Q: What does DFT-LDA give for CsCl-type CoTi?
A: The net moment is 0.0 μB per atom.

Task: estimate the AM05 result for AlGaMgSe4 in I-4 (at 4 GPa).
Answer: mean electron mass 0.23 electron masses

Q: What does revPBE give for LaO6Ti2Y in Fm-3m?
A: The density of states within about 0.2 eV of the Fermi level is 0.438 states/eV per atom.

Q: What does DFT (PBEsol) give for Li2NbOsS6 in R-3 (at 4 GPa)?
A: The volume is 16 Å³ per atom.

Task: estimate the PET-OMat-S (machine-learned potential) result for InGaN2 in P63mc (at 2 GPa).
Answer: volume 13 Å³ per atom

Q: What does DFT (PBE) give for Cr4CuS8V in F-43m (+3% biaxial strain in the (001) plane) (remark: not the ground state)?
A: The volume is 18 Å³ per atom.

Task: estimate the DFT (PBEsol) result for BiFeO6Pb2 in Fm-3m (remark: not the ground state).
Answer: energy of formation -1.1 eV per atom

Task: estimate the r2SCAN meta-GGA result for ordered InSbSe1.5Te1.5 in Imm2 (-3% uniaxial strain along [001]).
Answer: volume 28 Å³ per atom

Q: What does DFT-LDA give for ordered Ge0.5Si0.5O2 in Cmmm (+1.6% biaxial strain in the (001) plane)?
A: The energy relative to the unstrained cell is 6.299 meV/atom and the mean in-plane stress, positive in tension is 7.247 GPa.

Q: What does PET-MAD-S 1.6 (machine-learned potential) give for Ag2Cu3InSn2 in Pm?
A: The energy of formation is 0.1 eV per atom.

Q: What does r2SCAN meta-GGA give for a two-dimensional crystal of Se6Sn2V?
A: The net moment is 0.1 μB per atom.

Task: estimate the revPBE result for NiPt in Pm-3m.
Answer: volume 14 Å³ per atom

Task: estimate the SevenNet-0 (machine-learned potential) result for Al2AsGa2N3 in P3m1 (+1.2% shear strain between [0001] and [1-100]).
Answer: energy relative to the unstrained cell 0.208 meV/atom and shear stress 0.412 GPa

Q: What does DFT-LDA give for a two-dimensional crystal of BrNiS (+6% uniaxial strain along a shortest lattice vector, other dimensions held)?
A: The mean distance to the nearest neighbour is 2.296 Å, the height between the outermost atoms is 5.102 Å, the shortest distance from S to its first shell of neighbours is 2.249 Å and the longest distance from S to its first shell of neighbours is 2.314 Å.

Q: What does DFT (PBEsol) give for a two-dimensional crystal of AsSbSeTe2?
A: The ionization potential is 4.5 eV.

Task: estimate the DFT-LDA result for ordered Mg0.5Zn0.5O in P3m1 (-1% biaxial strain in the (0001) plane).
Answer: computed band gap 1.7 eV
Experiment gives Mg0.5Zn0.5O (alloy) a band gap of 4.5 eV (film).